At the DFT-PBE level, the (110) surface of BN (F-43m) (6.4 Å film) shows an ionization energy of 6.5 eV.
According to DFT-PBE, the (010) surface of PbSn3O8 (Cmmm) (10.4 Å film) has an ionization energy of 7.2 eV.
At the LAK level, an isolated sheet of orthorhombic NbScN2Br2 (Pmm2) (layer count 2) (remark: doubtful) shows an ionization energy of 7.3 eV.
At the r2SCAN+rVV10 level, the (11-20) surface of Zn4SSe2Te (P3m1) (4.1 Å film) shows an ionization energy of 6.2 eV.
According to DFT-PBE, the (11-20) surface of YScAlN3 (P3m1) (4.8 Å film) has an ionization energy of 3.5 eV.
At the HSE06@PBE level, the (100) θ-alumina surface (5.8 Å thick) shows an ionization energy of 8.4 eV.
At the WC level, the (010) orthorhombic tin monosulfide surface (Pnma) (4.0 Å thick) shows an ionization energy of 5.1 eV. Experimentally, SnS (Pnma) has an ionisation energy of 4.71 eV (single crystal, 300 K, XPS).
At the vdW-DF-C09 level, the (110) tetragonal Rb3BrI2 surface (P4/mmm) (9.1 Å thick) shows an ionization energy of 4.7 eV.
According to DFT-PBE, the (100) tetragonal ordered Zr0.5Hf0.5O2 surface (I-4m2) (6.0 Å thick) has an ionization energy of 6.5 eV.
According to HSE06@PBE, the (010) orthorhombic zinc monoantimonide surface (Pbca) (11.7 Å thick) has an ionization energy of 4.7 eV.
According to DFT-PBEsol, the (11-20) surface of Mg3SSe2 (P3m1) (6.2 Å film) has an ionization energy of 6.0 eV.
At the HSE06@PBE level, an isolated sheet of monoclinic ordered In0.5Ga0.5Se (Cm) (1-layer) shows an ionization energy of 6.3 eV.
According to HSE06@PBE, the (100) surface of alpha-CsHF2 (I4/mcm) (9.2 Å film) has an ionization energy of 9.2 eV.
According to DFT-PBE, a (100) surface slab of In3PAsSb (~9 Å thick ({100} of the parent tetragonal lattice)) has an ionization energy of 4.7 eV.
At the DFT-PBE level, the (11-20) rhombohedral ordered Cd0.5Hg0.5S0.5Se0.5 surface (R3m) (8.5 Å thick) shows an ionization energy of 5.6 eV.
According to DFT (r2SCAN), the (100) orthorhombic VNbO5 surface (Pmn21) (5.6 Å thick) has an ionization energy of 7.6 eV.
According to DFT (r2SCAN), the (0001) beta-silicon nitride surface (7.3 Å thick) has an ionization energy of 6.0 eV.
According to WC, the (10-10) wurtzite indium antimonide surface (P63mc) (12.1 Å thick) has an ionization energy of 4.5 eV. When InSb (F-43m) is measured, the ionisation energy is 4.77 eV (photothreshold).
At the HSE06@PBE level, the (110) gallium arsenide surface (10.2 Å thick) shows an ionization energy of 5.3 eV. In experiments on it, the ionisation energy is 5.5 eV (zinc blende, single crystal, (110) face, cleaved in UHV).
According to r2SCAN+D3(BJ), a (001)-oriented surface of stranskiite (Zn2CuAs2O8) (6.3 Å thick) has an ionization energy of 7.8 eV.
At the vdW-DF-cx level, the (100) orthorhombic hafnium oxide surface (Pca21) (10.4 Å thick) shows an ionization energy of 7.1 eV.
According to PBE0+D3(BJ)-ATM, an isolated sheet of orthorhombic copper(I) sulfate (Fddd) (layer count 3) has an ionization energy of 6.4 eV.
At the HSE06@PBE level, the (010) monoclinic ordered Sn0.4Ge0.6S0.4Te0.6 surface (Cm) (4.1 Å thick) shows an ionization energy of 5.0 eV.
At the DFT-PBEsol level, an isolated sheet of ordered PbTe0.25Se0.75 (remark: doubtful) shows an ionization energy of 4.4 eV.
According to DFT-PBE, the (110) cubic indium nitride surface (F-43m) (7.1 Å thick) has an ionization energy of 5.3 eV.
At the optB88-vdW level, an isolated sheet of monoclinic Ga5InTe6 (Cm) (layer count 2) shows an ionization energy of 5.1 eV.
At the DFT-PBE level, the (10-10) hexagonal cadmium telluride surface (4.0 Å thick) shows an ionization energy of 5.4 eV. Measurements on CdTe (F-43m) find an ionisation energy of 5.8 eV.
At the DFT-PBEsol level, the (11-20) surface of Al2PSb (P3m1) (10.2 Å film) shows an ionization energy of 5.0 eV.
According to DFT-PBEsol, the (100) monoclinic lithium hafnate surface (C2/m) (9.3 Å thick) has an ionization energy of 6.0 eV.
At the DFT-PBEsol level, an isolated sheet of Mo3S4Se2 shows an ionization energy of 5.7 eV.
At the DFT-PBEsol level, the (010) brookite titanium dioxide surface (Pbca) (9.3 Å thick) shows an ionization energy of 7.7 eV. Experiment gives TiO2 (phase not stated) an ionisation energy of 7.3 eV.
According to PBE0@PBE, the (010) surface of GeSe2 (Fdd2) (15.5 Å film) has an ionization energy of 6.7 eV.